First-principles data

Y2ZrS5 (Pnma) | r²SCAN | CBM effective mass 0.85 m_e
Li₃Ca₂IrO₆ (C2/m) | r²SCAN | CBM effective mass 8.40 m_e
Rb4Zn2SnGe (Amm2) | r²SCAN | CBM effective mass 0.60 m_e
LiLaOS (P4/nmm) | r²SCAN | CBM effective mass 0.74 m_e
Sn₂O(CO₃) (P2₁2₁2₁) | r²SCAN | CBM effective mass 1.40 m_e
C₄H₁₆Cl₄N₂O₂Pd (P2₁/c) | r2SCAN+rVV10 | CBM effective mass 48.00 m_e
YBi₃Cr₄O₁₂ (Pm) | r2SCAN+U | CBM effective mass 1.30 m_e
LiDySe₂ (R-3m) | r²SCAN | CBM effective mass 0.44 m_e
ordered AuI₀.₂₅Cl₀.₇₅ (Cmm2) | r2SCAN+rVV10 | CBM effective mass 0.96 m_e
C₁₃H₁₃BrF₃NO₅ (P-1) | r2SCAN+rVV10 | CBM effective mass 9.30 m_e
PbN2Br2 (C2/m) | r2SCAN+rVV10 | CBM effective mass 0.52 m_e
La(CN₂)Br (P2₁/m) | r²SCAN | CBM effective mass 2.50 m_e
Nb₃PoBr₇ (P3m1) | r2SCAN+rVV10 | CBM effective mass 2.90 m_e
AgH₃C₅O₃S (P-1) | r²SCAN | CBM effective mass 7.00 m_e
C₁₀H₆F₄O₄ (P2₁/c) | r2SCAN+rVV10 | CBM effective mass 8.10 m_e
Na₃AlB₄O₉ (P2₁/m) | r²SCAN | CBM effective mass 0.58 m_e